Simulation summary

Crystal	Space group	System	Theory	Result
triclinic ordered GaP₀.₂₅As₀.₅Sb₀.₂₅	P1, triclinic	P1 configuration, 60% heteroatomic pairs	HSE06+D3(BJ)	calculated band gap 0.94 eV
Al2NP	P3m1	-	AM05	formation energy -0.67 eV/atom
trigonal ScAl₄BN₆	P3m1, trigonal	under 1.5 GPa	HSEsol	calculated band gap 3.54 eV
trigonal Li₂CuBr₃ (lithium copper bromide)	P3̄m1, trigonal	-	PET-OMat-S (machine-learned potential)	formation energy -1.15 eV/atom
hexagonal Na3P	P63/mmc	-	DFT (PBE)	calculated band gap 0.49 eV
monoclinic CoCuGeSi	Pm, monoclinic	+0.8% uniaxial strain parallel to [010]	DFT (PBEsol)	longest distance from Ge to its first shell of neighbours 2.767 Å; mean transverse strain -0.302 %
rhombohedral ordered Sn₀.₇₅Si₀.₂₅O₂	R3̄, rhombohedral	ε_biax = +2.4% in the (0001) plane	DFT (PBEsol)	energy relative to the unstrained cell 17.30 meV/atom; mean in-plane stress, positive in tension 11.24 GPa
hexagonal TiMo₂C₃ (titanium molybdenum carbide)	P6̄m2, hexagonal	ε_biax = +4.5% in the (0001) plane	DFT (PBE)	volume 11.3 Å³/atom